Calculated properties

Within DD-PBE0, interstitial H in amorphous Ga-Zn oxide (Ga:Zn = 2:1) (remark: a learned potential made the glass; the activation energy is too high, to judge by measurements) is found to have a standard deviation over samples of the long-range migration barrier from the deepest site (charge +1) of 0.15 eV.